Calculated properties

* Cs2CaTe2 (space group P-3m1): r2SCAN+rVV10 computed smallest direct gap 2.23 eV
* monoclinic Cl5 Cs3 I1 Sc1 (space group C2/c): HSE06 computed smallest direct gap 4.42 eV
* rhombohedral calcium monouranate, without spin polarization: r2SCAN computed smallest direct gap 2.76 eV
* trigonal Be1 Ca1 O2 (space group P3<sub>1</sub>21): HSE06 computed smallest direct gap 7.13 eV
* trigonal Bi2 Ca3 O12 Pb2 (space group P-31c): HSE06 computed smallest direct gap 2.68 eV
* monoclinic Ge2 N3 Na1 (space group Cc): HSE06 computed smallest direct gap 3.03 eV
* orthorhombic Hf1 K2 O3 (space group Pnma): HSE06 computed smallest direct gap 5.13 eV, D<sub>calc</sub> 4.72 g/cc, decomposition energy (negative if stable) -24 meV/atom
* TlPb2Br4Cl3 (space group C2/m): r2SCAN computed smallest direct gap 1.93 eV